According to r²SCAN+U, the (011) surface plane of MgFe(CO3)2 (space group P-1) (terminated by 2 O, with MgFeC2O2 beneath) has a local magnetic moment of the topmost Fe atoms of 3.42 μ_B.